DFT results

We ran PBEsol on HSE06 geometries on a defect pair of Hf-site Sc and O-site C in monoclinic HfO2 (charge 0, spin 1/2, on the O site with 3 Hf at a mean 2.08 Å, about C1 symmetry, nucleus: O with 4 Hf at 2.16 to 2.24 Å, 2.64 Å from the atom with the most spin) and found that its ¹⁷O hyperfine coupling (Axx + Ayy + Azz)/3 is -12.0 MHz, its A_dip(¹⁷O) (A∥ = A_iso + 2A_dip) is -5.00 MHz, its ¹⁷O CQ is -0.98 MHz and its Voronoi atomic spin population ρ is 0.033 electrons.
When Ge on Al's site next to Si on Al's site in alpha-Al2O3 in R-3c (charge +1, spin 1/2, about C1 symmetry, nucleus: O with 3 Al at 1.85 to 2.00 Å and 1 Ge at 1.87 Å, 1.87 Å from the atom with the most spin) is calculated with DD-PBE0 on HSE06 geometries (remark: this charge is never the stable one), the ¹⁷O hyperfine coupling (Axx + Ayy + Azz)/3 is -99.5 MHz, the A_dip(¹⁷O) (A∥ = A_iso + 2A_dip) is -14.9 MHz and the Voronoi atomic spin population ρ is 0.084 electrons.